According to r2SCAN+rVV10, a surface Si atom (bonded to 4 Ni and Si, and to Cl and Mo of the adsorbate; 0.2 Å above the adsorbate-free surface's top heavy atom) beside intact adsorbed MoOCl4 on clean (010)-oriented NiSi surface (Pnma convention, b shorter than a and c) (coverage = 0.89/nm2) (remark: the thin slab distorts; the surface is metastable, as it has a lower form; at best metastable, as a reacted form is lower) has a shortest Si–Ni bond length of 2.33 Å, a Si-Ni bond length (max) of 2.51 Å, a Si-Si bond distance of 2.51 Å, a silicon–chlorine bond distance to the adsorbate of 2.27 Å and a silicon–molybdenum bond distance to the adsorbate of 2.54 Å.